{"compound": "EuB4O7 (europium(II) tetraborate)", "space_group": "Pmn2_1", "method": "r²SCAN", "elastic tensor component C11 [GPa]": 306, "elastic tensor component C12 [GPa]": 87.4, "elastic tensor component C13 [GPa]": 69.8, "elastic tensor component C22 [GPa]": 352, "elastic tensor component C23 [GPa]": 60.7, "elastic tensor component C33 [GPa]": 376}
{"compound": "Au5SnSi", "space_group": "P4/mmm", "method": "r²SCAN", "color coordinate L*": 86, "a* coordinate in CIELAB color space": 1, "b* (CIELAB color)": 6, "C* value in CIELAB color space": 6}
{"compound": "Rb3Gd(BO3)2", "space_group": "P-3m1", "method": "r2SCAN shifted to the HSE06 gap", "refractive index in the long-wavelength limit": 1.66, "high-frequency dielectric constant ε_∞": 2.76, "n at 589 nm": 1.68, "double refraction at long wavelengths": 0.043, "589 nm birefringence": 0.046, "Abbe value": 53}
{"compound": "Hf2CuAl", "space_group": "Amm2", "method": "r²SCAN", "Bader volume averaged over Hf sites [Å^3]": 17.1, "Bader volume averaged over Cu sites [Å^3]": 20.6, "Bader volume averaged over Al sites [Å^3]": 17.0}
{"compound": "AgScTe3", "space_group": "P2_1/m", "method": "r2SCAN+rVV10", "number of 5p electrons per tellurium atom in filled states": 4.5, "DOS-weighted average of E − E_F over occupied Te 5p states [eV]": -3.28}
{"compound": "Ag2AsPSe4", "space_group": "P1", "method": "r2SCAN+rVV10", "B/G ratio": 2.47, "v_l [km s⁻¹]": 2.57, "transverse sound velocity [km s⁻¹]": 1.32, "mean acoustic wave velocity [km s⁻¹]": 1.48, "Debye temperature T_D [K]": 149, "theoretical minimum κ_L [W/mK]": 0.33}
{"compound": "ScMnGe2", "space_group": "Pbam", "method": "r²SCAN", "net spin moment [μ_B/atom]": 0.00}
{"compound": "Ca4Pt", "space_group": "Cmce", "method": "r2SCAN+rVV10", "unscreened plasma energy of the conduction electrons [eV]": 2.57, "lowest of the three principal unscreened plasma energies [eV]": 2.50, "lowest plasmon frequency [eV]": 7.27, "localized surface plasmon resonance quality factor −ε_1/ε_2 at 633 nm": 1.2, "total solar absorptance of an opaque surface [%]": 32, "T_lum (film thickness 10 nm) [%]": 55}
{"compound": "RhPtAu2", "space_group": "P4mm", "method": "r²SCAN", "net spin moment [μ_B/atom]": 0.00}
{"compound": "Ca5Ge2N6", "space_group": "C2/m", "method": "r²SCAN", "Bader volume averaged over Ca sites [Å^3]": 12.8, "Bader volume averaged over Ge sites [Å^3]": 9.7, "Bader volume averaged over N sites [Å^3]": 18.4}
{"compound": "SrCaTe4", "space_group": "P4/nbm", "method": "r2SCAN+rVV10", "enthalpy of formation [eV/atom]": -1.29}
{"compound": "BaZr4(AsO4)6", "space_group": "R-3", "method": "r²SCAN", "CBM effective mass [m_e]": 3.20}
{"compound": "Cs3MoBr7", "space_group": "Cm", "method": "HSE", "calculated minimum direct band gap [eV]": 1.38}
{"compound": "Rb2TcI2Br4", "space_group": "C2/m", "method": "r2SCAN+rVV10", "effective electron mass in the b direction [m_e]": 2.7, "effective electron mass in the c direction [m_e]": 2.8, "m_e* (⊥ bc) [m_e]": 13}
{"compound": "Ba2IrO4", "space_group": "I4/mmm", "method": "r²SCAN", "interband ε_2 at 3 eV": 2.2, "interband ε_2 at 5 eV": 1.7}
{"compound": "WIr2Pt", "space_group": "Ama2", "method": "r²SCAN", "average net Bader charge per W atom [e]": 1.36, "average net Bader charge per Ir atom [e]": -0.42, "average net Bader charge per Pt atom [e]": -0.52}
{"compound": "PdPtSe4", "space_group": "C2/m", "method": "r2SCAN+rVV10", "elastic tensor component C46 [GPa]": -20.6}
{"compound": "Ta2Co2GaSb", "space_group": "I-42d", "method": "r²SCAN", "EFG tensor eigenvalue V_zz for Sb [×10²¹ V/m²]": 2.82, "EFG asymmetry parameter η at the Sb site": 0.00, "absolute value of eQV_zz/h at the antimony nucleus [MHz]": 37.0, "highest Sb NQR frequency [MHz]": 11.1}
{"compound": "SbSe2", "space_group": "P-3m1", "method": "r2SCAN+rVV10", "K_0 [GPa]": 32}
{"compound": "LaSbOSe2", "space_group": "P4/nmm", "method": "r2SCAN+rVV10", "EFG tensor eigenvalue V_zz for La [×10²¹ V/m²]": 10.2, "EFG asymmetry parameter η at the La site": 0.00, "absolute value of eQV_zz/h at the lanthanum nucleus [MHz]": 50.9, "highest La NQR frequency [MHz]": 10.9, "EFG tensor eigenvalue V_zz for Sb [×10²¹ V/m²]": -16.7, "EFG asymmetry parameter η at the Sb site": 0.00}
{"compound": "Ta2WBe2", "space_group": "P4/mbm", "method": "r²SCAN", "absorption cross section per unit volume of a small sphere in water from 400 to 700 nm [μm²/μm³]": 13, "absorption cross section per unit volume of a small sphere in water from 700 to 1350 nm [μm²/μm³]": 5.4}
{"compound": "WPt9In2", "space_group": "P4/mmm", "method": "r²SCAN", "calculated E_g^SOC [eV]": 0.00}
{"compound": "La3IrIn3Sn2", "space_group": "P-62m", "method": "r²SCAN", "absolute value of eQV_zz/h at the indium nucleus [MHz]": 275, "highest In NQR frequency [MHz]": 45.8, "EFG tensor eigenvalue V_zz for Sn [×10²¹ V/m²]": -21.3, "EFG asymmetry parameter η at the Sn site": 0.00}
{"compound": "ScTeSe4", "space_group": "C2/m", "method": "r2SCAN+rVV10", "remark": "metallic, and in good metals electrons carry most of the heat", "B/G ratio": 2.57, "v_l [km s⁻¹]": 3.24, "transverse sound velocity [km s⁻¹]": 1.64, "mean acoustic wave velocity [km s⁻¹]": 1.84, "Debye temperature T_D [K]": 185, "theoretical minimum κ_L [W/mK]": 0.41}